First-principles data

With hybrid DFT (HSE06), we obtain for F on O's site next to Mg on Hf's site in monoclinic HfO2 (P21/c) (charge 0, spin 1/2, on the O site with 3 Hf at a mean 2.08 Å, about C1 symmetry, nucleus: O with 2 Hf at 2.00 to 2.01 Å and 1 Mg at 2.13 Å, 2.72 Å from the atom with the most spin) (remark: this charge is never the stable one) a principal component of A(¹⁷O) with the smallest absolute value of 0.23 MHz, a ¹⁷O HFC principal value Aii (second largest in magnitude) of 0.40 MHz, a ¹⁷O A-tensor eigenvalue of largest magnitude of -18.6 MHz and a core contribution to the ¹⁷O Fermi contact term of 5.08 MHz.